Calculated properties

gaseous Rh(O)H⁺, quartet, cation of: hydridooxorhodium by ωB97X-D3(BJ) → Hirshfeld charge of the rhodium atom 0.96 e, Hirshfeld charge of the oxygen atom -0.02 e, Hirshfeld charge of the hydrogen atom 0.06 e, Hirshfeld spin population on the Rh atom 1.74, Hirshfeld spin population on the O atom 1.24, Hirshfeld spin population on the H atom 0.03
methylated a-SiO₂ (SiOCH model) with 2.8 Si-CH₃ and 1.4 OH per nm², reaction Ru(tmm)(CO)3 → Ru(tmm)(CO)2* + CO (Ru(tmm)(CO)3 = tricarbonyl(trimethylenemethane)ruthenium) at a full inhibitor layer of (dimethylamino)dimethyl(octyl)silane (bound by SiMe2(nOct)(NMe2) + H* → SiC10H23* + C2H7N; 0.7 per nm²), in-plane cell area 1.45 nm², pressure of the gas 10 Pa by transition-state theory on rev-vdW-DF2//r2SCAN+rVV10 (remark: not checked against measurements; one patch of a glass that a learned potential made; the slab may have a lower form; with estimated vibrations) → common logarithm of the net per-site reaction rate in s⁻¹ at 150 °C, competition from other reactions ignored -19.7, common logarithm of the net per-site reaction rate in s⁻¹ at 250 °C, competition from other reactions ignored -16.0, common logarithm of the net per-site reaction rate in s⁻¹ at 350 °C, competition from other reactions ignored -13.5
FeSi₂ in the amorphous state, melt-quenched, begun with parallel moments by LDA on PBEsol geometries (remark: a learned potential made the glass) → mean size of an atom's magnetic moment 0.00 μB, largest size of an atom's magnetic moment 0.18 μB
the gas-phase silylation Rh(CH2CHCH2)3 + SiHCl3 → Rh(CH2CHCH2)2(SiCl3) + CH3CHCH2 by PBE0-D3(BJ)//ωB97X-D3(BJ) (remark: not checked against measurements) → H(TS) − H(separated reactants) at 298 K on the singlet (S = 0) surface 15.6 kJ mol⁻¹
aqueous cleavage of the Si-C bond of Si(OH)3-C2H5 (a cluster model of a low-k film, as made or after a plasma) by F⁻, associative pathway, 3 additional explicit waters, etchant concentration 1 mol/L by r2SCAN-D4/SMD//B3LYP-D4 (remark: this method missed its lab check) → ΔG(separated reactants → reactant complex) at 25 °C 8.8 kJ mol⁻¹, activation free energy from the separated reactants to the first transition state (Si–F bond formation) at 25 °C 56.3 kJ mol⁻¹, ΔGIM relative to the sum of the isolated reactants (adduct intermediate, T = 25 °C) 48.8 kJ mol⁻¹, ΔG_TS2 relative to the free reactants (Si-C breaking with H transfer, T = 25 °C) 154.0 kJ mol⁻¹, ΔG of the product complex vs. separated reactants (25 °C) -76.5 kJ mol⁻¹
elementary step cyclo[CH₂CH₂CH₂CH₂CHCH]* → cyclo[CH₂CH₂CH₂CHCHCH]* + H* on the Mo(321) surface by r2SCAN+rVV10//rev-vdW-DF2 (remark: the same calculation in rev-vdW-DF2 missed its lab check) → activation energy from the adsorbed reactant 0.32 eV, ETS − E(gas-phase reactant) -1.89 eV
the aqueous cleavage of the Si-C bond of Si(OH)3-C(SiH3)3 (a cluster model of SiC or SiCO) by water, 3 further explicit waters, in pure water, an alternative to the lowest path found, associative path by ωB97M-V/C-PCM//B3LYP-D4 (remark: this method missed its lab check) → overall free-energy barrier ΔG‡ (25 °C, largest climb from the reactants or any earlier minimum) 137.4 kJ mol⁻¹
amorphous indium gallium zinc oxide with an atomic ratio of In:Ga:Zn = 3:1:2, Zn atom (bonded to 4 O; 2.33 Å from the defect) at interstitial H (charge -1; as a hydroxyl; nearest metals Zn at 2.3 Å, Zn at 2.5 Å, In at 2.6 Å, In at 2.6 Å and In at 2.9 Å) by HSE06 on r2SCAN geometries (remark: such values missed their lab check; a learned potential made the glass; it may ionize in a larger cell; metals trap two of the electrons, and in HSE06 such forms are almost never as stable as charge +1) → C_Q(⁶⁷Zn) 17.3 MHz
Si-terminated bare CoSi₂(111) surface (outermost trilayer Si-Co-Si), C atom (bonded to H and 2 C, and to Si of the surface) of intact adsorbed acetylacetone (enol), surface coverage 0.91 nm⁻² by PBEsol ΔSCF on r2SCAN+rVV10 geometries (remark: not checked against measurements) → core-level C 1s binding-energy shift (relative to C bonded to H and 2 C in gaseous Hacac, after adding the adsorbate-free surface's work function) -0.48 eV
SiF₄ on chlorinated rutile TiO₂(110) (2.6 terminal Cl and 2.6 bridging Cl per nm²), molecular adsorbate, areal density 0.87 nm⁻² by r2SCAN+rVV10 (remark: at best metastable, as a reacted form is lower in r2SCAN+rVV10) → shortest adsorbate–surface F–Ti distance 2.39 Å, largest change in Si-F bond length on adsorption 0.023 Å
bare monoclinic HfO2(-111), etch step *HfF2 + *O + HF(g) → *HfF2-F + *O-H (HF splitting its H-F bond; once the site has reacted with 2 HF), 1.31 nm² cell by ωB97M-V//r2SCAN+rVV10 (remark: not checked against measurements) → adsorption energy before reaction (negative if bound) -1.09 eV
wurtzite zinc oxide (P6₃mc, hexagonal), copper–hydrogen complex (Cu_Zn–Hᵢ), charge +1, spin 1/2, about Cs symmetry, nucleus: H with 1 O at 0.96 Å and 1 Cu at 1.99 Å, part of the defect, 1.99 Å from the atom with the most spin by r2SCAN on HSE06 geometries → ¹H Fermi contact coupling 0.55 MHz, ¹H dipolar hyperfine coupling T (A∥ = a_iso + 2T) 4.72 MHz, spin density integrated over the atom's Voronoi cell -0.009 electrons
F⁻ production by DEA to gas-phase LaF₂ with LaF as the neutral fragment by r2SCAN-D4//ωB97X-D3(BJ) (remark: not checked against measurements) → thermodynamic energy threshold E_thr at 0 K 3.33 eV
bare W(110), tricarbonyl(cycloheptatriene)molybdenum adsorbed on a full inhibitor layer of acetylacetone (enol) (bound by Hacac → C5H7O2* + ½ H2; 2.7 per nm²), 1.48 nm² cell by transition-state theory on r2SCAN+rVV10 (remark: not checked against measurements; with estimated vibrations) → molecular desorption activation energy from the local Arrhenius slope at 250 °C 0.55 eV, log10(A_des / s⁻¹) for molecular desorption at 250 °C 17.9, log10 k_des (k_des in s⁻¹) for desorption of the intact molecule at 150 °C 11.4, log10 k_des (k_des in s⁻¹) for desorption of the intact molecule at 250 °C 12.7
amorphous indium gallium zinc oxide with an atomic ratio of In:Ga:Zn = 4:2:3, In atom (bonded to 5 O; 2.55 Å from the defect) at interstitial H (charge -1; as a hydroxyl; nearest metals In at 2.6 Å, In at 2.7 Å, In at 2.8 Å, In at 2.8 Å and Zn at 3.1 Å) by r2SCAN meta-GGA (remark: such values missed their lab check, which had only other elements; a learned potential made the glass; it may ionize in a larger cell; metals trap two of the electrons, and in HSE06 such forms are almost never as stable as charge +1; includes a lasting rearrangement of the glass) → ¹¹⁵In quadrupolar coupling constant C_Q 363 MHz, EFG tensor asymmetry 0.31
the aqueous equilibrium C5H11NO2S ⇌ C5H10NO2S⁻ + H⁺, ligand, in any protonation state: L-methioninate by DLPNO-CCSD(T)/CBS//B3LYP-D4 plus ωB97M-V/SMD solvation with no outer waters and a literature proton hydration energy (remark: the same calculation in ωB97M-V/SMD missed its lab check; the method's mean absolute error on like measurements is 3.2 log units) → pKa (25 °C) 11.0